First-principles data

According to DFT-PBE, Sr<sub>2</sub>TiMnO<sub>6</sub> in P4/mmm (remark: not the ground state) has a largest spin moment on one atom of 2.558 μB.
According to MACE-MPA-0 (machine-learned potential), PdAg<sub>4</sub>Cd<sub>2</sub>Zn in R-3m has an elastic constant C11 of 124.8 GPa, an elastic constant C12 of 75.67 GPa, an elastic constant C13 of 50.40 GPa, an elastic constant C33 of 149.0 GPa and an elastic constant C44 of 15.27 GPa.
According to PET-OMAD-S (machine-learned potential), Mo6PtSi in Pm-3 has a shear modulus (Hill average) of 133.3 GPa, a Young's modulus (Hill average) of 341.6 GPa, an elastic constant C11 of 493.8 GPa, an elastic constant C12 of 143.0 GPa and an elastic constant C44 of 110.8 GPa.
According to DFT-PBE, Ba<sub>2</sub>CoNbO<sub>6</sub> in P4/mmm has a volume of 13.6 Å³ per atom.
At the DFT-PBE level, Ni2AlGe in Fm-3m shows a lowest optical phonon at the zone centre (negative if imaginary) of 126.1 cm⁻¹.
According to PBE+D3(BJ), W<sub>4</sub>SSe<sub>7</sub> in P3m1 (ε<sub>biax</sub> = +2.4% in the (0001) plane) has a hole mass (harmonic mean over directions) of 0.815 m_e, an energy relative to the unstrained cell of 15.89 meV/atom and a mean in-plane stress, positive in tension of 5.291 GPa.
At the HSE06@PBE level, InGaAl₂O₆ in R3 (2.5 GPa) shows a calculated smallest direct gap of 5.185 eV.
According to DFT-PBE, GeSi<sub>2</sub>N<sub>4</sub> in Cc (uniaxially strained by +1% along [010], zero transverse strain) has a calculated band gap of 3.07 eV.